Calculated properties

When YGa intermetallic (Cmcm) is calculated with r2SCAN+SOC, the DOS within ~0.2 eV of E_F is 0.729 states/eV per atom and the average v_F is 2.974 10⁵ m/s.